Calculated properties

Q: What does DFT (PBEsol) give for Cs2MgCdAsP (I212121) (remark: doubtful)?
A: The hole effective mass (harmonic mean over directions) is 0.533 m₀.

Task: estimate the AM05 result for BaSr2Ca2Te5 (C2/m).
Answer: hole effective mass (harmonic mean over directions) 0.333 m₀